Simulation summary

According to rVV10, monoclinic Al₄Se₃S (No. 8) has a calculated bandgap of 1.18 eV.
At the PET-OMAD-S (machine-learned potential) level, cubic Zn₂Si (No. 225) shows a bulk modulus B of 86 GPa.